First-principles data

r2SCAN+rVV10 predicts that a shorted capacitor of tetragonal (P4mm) KNbO3 (001) between SrO-ended SrNbO3(001) electrodes (17 cation planes thick, ending in NbO2, cubic perovskite SrNbO3 strained to fit the film, started as one domain, polarity named as it started, planes counted from the interface that the polarization points away from) (remark: not checked against measurements; the film split into two opposed domains, so its polarization and field are only means) has a Bader charge averaged over the cations in cation plane 13 of 2.80 e, a Bader charge averaged over the cations in cation plane 14 of 0.83 e, a Bader charge averaged over the cations in cation plane 15 of 2.78 e, a Bader charge averaged over the cations in cation plane 16 of 0.83 e and a Bader charge averaged over the cations in cation plane 17 of 2.72 e.